IrAs2 (Fdd2); r2SCAN; crystal density: 10.69 g cm⁻³; formation energy ΔEcp relative to the most competing phases: 25 meV/atom; cohesive energy: 4.80 eV per atom [experiment: IrAs2 (arsenopyrite, P21/c): density 10.92 g/cm³ (298 K)]
β-HfB2O5; r2SCAN; modulus of rigidity: 147 GPa; E-modulus: 367 GPa